DFT results

## elementary step Mo((CH3)3CN)2Cl2* → Mo((CH3)3CN)2Cl* + Cl* on an B-precovered (24.0 nm⁻²) Mo(110) slab, 1.75 nm² cell
rev-vdW-DF2 results
remark: this method missed its lab check on clean surfaces' barriers; the barrier may be far too high, as the path may not begin at the reactant's lowest pose; the search may have missed a lower arrangement of the layer; no saddle was found on the path
apparent activation energy along the proposed path, relative to the reactant in the gas phase: -2.50 eV

## oxygen interstitial (O_i) in a-In-Ga-Zn-O with In:Ga:Zn = 3:2:1, at a site where it rests at charge 0 as a peroxide ion, with O bonded to Ga at 1.89 Å, Ga at 2.06 Å, and O bonded to Ga at 2.08 Å, In at 2.15 Å, In at 2.34 Å
HISS results
remark: a learned potential made the glass; not checked against measurements, and a related check on crystals missed; a single hole may be bound too weakly; one site in one model
(−1/−2) charge transition level below the CBM: 1.87 eV
(−1/−2) charge transition level above the VBM: 1.63 eV

## β-Si3N4 (space group #176), C_N-B_Si, on the N site with 3 Si neighbours at a mean 1.73 Å, net spin 0 μB at charge 0 and 1 μB at charge -1
r2SCAN results
remark: such barriers missed their lab check, and real ones can be far lower
classical hole-capture energy barrier from the crossing of the configuration-coordinate curves, initial charge -1: 0.10 eV

## GaP, Zn_Ga-O_P, charge -1, spin 1/2, about Cs symmetry, nucleus: P with 4 Ga at 2.35 to 2.39 Å, 2.39 Å from the atom with the most spin
r²SCAN on HSE06 geometries results
remark: this charge is never the stable one
spin density integrated over the atom's Voronoi cell: 0.056 electrons

## reconstructed amorphous InGaZnO4 with OH, plus 6.9 HF per nm², recoil ejection of GaF2 from the surface, kick along the outward normal to the group GaF2 as a whole, which has 2 Ga-O bonds to the surface and whose Ga lies 1.08 Å below the highest atom, 1.16 nm² cell at 0 K
r²SCAN+rVV10 on r²SCAN geometries results
remark: not checked against measurements; a learned potential made the glass
ΔE for removal of neutral GaF2 to infinity (all atoms frozen): 7.22 eV

## the reaction CH3CH2CHC* → CH3CHCHC* + H* on Al/Ru-terminated RuAl(110)
optB88-vdW//rev-vdW-DF2 results
remark: the same calculation in rev-vdW-DF2 missed its lab check
activation energy from the adsorbed reactant: 0.67 eV

## MoP (space group #187), vacancy-mediated Si diffusion, on Mo's site, paired with a vacancy of Mo
RPBE on r²SCAN geometries results
remark: not checked against measurements; a structure wasn't relaxed in its final electronic state
solute–vacancy binding energy (positive = attractive): 0.53 eV

## baddeleyite-type HfO2, V_Hf-W_Hf, charge -3, spin 1/2, about C1 symmetry, nucleus: W with 7 O at 1.81 to 2.31 Å, part of the defect and with the most spin
DD-PBE0 on HSE06 geometries results
remark: transition-metal guests' couplings missed their lab check; the orbital term is left out, and may be large; the isotropic part lacks core polarization
anisotropic ¹⁸³W hyperfine coupling constant b (A∥ = a + 2b): -33.5 MHz